First-principles data

compound  functional  remark  result
yttrium/a-SiO$_{2}$ gate stack  r²SCAN  a learned potential made the glass  effective workfunction Φ$_{eff}$ 3.22 eV; work function of the separated electrode 2.92 eV
Hf$_{3}$W/a-ZrO$_{2}$ gate stack  r²SCAN  a learned potential made the glass; this method failed a lab check: effective work function on HfO₂  effective workfunction Φ$_{eff}$ 3.74 eV
Ta$_{3}$Os/a-Al$_{2}$O$_{3}$ gate stack  r²SCAN  a learned potential made the glass; this method failed a lab check: effective work function on HfO₂  effective workfunction Φ$_{eff}$ 3.93 eV
chromium/a-HfSiO$_{4}$ gate stack  r²SCAN  a learned potential made the glass; this method failed a lab check: effective work function on HfO₂  effective workfunction Φ$_{eff}$ 4.17 eV
MnPb/a-HfO$_{2}$ gate stack  r²SCAN  a learned potential made the glass; this method failed a lab check: effective work function on HfO₂  effective workfunction Φ$_{eff}$ 4.08 eV
AlNb on amorphous HfO2  r²SCAN  a learned potential made the glass; this method failed a lab check: effective work function on HfO₂  effective workfunction Φ$_{eff}$ 3.64 eV
AgCa/a-HfO$_{2}$ gate stack  r²SCAN  a learned potential made the glass; this method failed a lab check: effective work function on HfO₂  effective workfunction Φ$_{eff}$ 3.30 eV
HfMg/a-Al$_{2}$O$_{3}$ gate stack  r²SCAN  a learned potential made the glass; this method failed a lab check: effective work function on HfO₂  effective workfunction Φ$_{eff}$ 3.45 eV
Al$_{3}$Zn/a-Al$_{2}$O$_{3}$ gate stack  r²SCAN  a learned potential made the glass; this method failed a lab check: effective work function on HfO₂  effective workfunction Φ$_{eff}$ 3.65 eV
nickel/a-ZrO$_{2}$ gate stack  r²SCAN  a learned potential made the glass; this method failed a lab check: effective work function on HfO₂  effective workfunction Φ$_{eff}$ 4.30 eV
Mn$_{3}$Co/a-Al$_{2}$O$_{3}$ gate stack  r²SCAN  a learned potential made the glass; this method failed a lab check: effective work function on HfO₂  effective workfunction Φ$_{eff}$ 4.33 eV
Pb on amorphous HfSiO4  r²SCAN  a learned potential made the glass; this method failed a lab check: effective work function on HfO₂  effective workfunction Φ$_{eff}$ 4.22 eV